With optB88-vdW//r2SCAN+rVV10, we obtain for the reaction O-H* + Si2H6 → O-SiH2(SiH3)* + H2 on methyl-terminated amorphous SiO2 with residual OH (2.8 Si-CH3 and 1.4 OH per nm²), a model of SiOCH (A = 1.45 nm² per cell) (remark: not checked against measurements; one patch of a glass that a learned potential made; the slab may have a lower form) a ΔEr for forming the adsorbed products from the non-interacting reactants of -1.26 eV, an energy of the separated products relative to the separated reactants of -1.19 eV and an E_des of the gaseous product of 0.07 eV. Calculations on the reaction AlCl* + F* + SiCl4(g) → AlCl2* + SiFCl3(g) at the added Al atom (originally bonded to 5 F) on α-AlF3(01-12) plus one AlF3 unit (surface area of 1.92 nm² per cell) with rev-vdW-DF2//r2SCAN+rVV10 (remark: not checked against measurements; a state may be metastable) yield a reaction energy of the ligand uptake step of -0.08 eV. With vdW-DF2, we obtain for Pt(PF3)4 adsorbed on bare Cu(111) (coverage 1.14 per nm², reacted: split into PtP4F11 (on Cu) and F (on Cu), 1 P-F bond opened) (remark: the same calculation in r2SCAN+rVV10 missed its lab check; other products may be lower) a ΔE_ads, reactive, from the gas phase (exothermic < 0) of -0.06 eV. With RPBE, we obtain for the jump of one solute Sn atom into a neighboring Ru vacancy in Ru [P63/mmc] (2.7 Å jump with fractional vector 1, 1, 0) (remark: not checked against measurements) a migration barrier of 0.83 eV.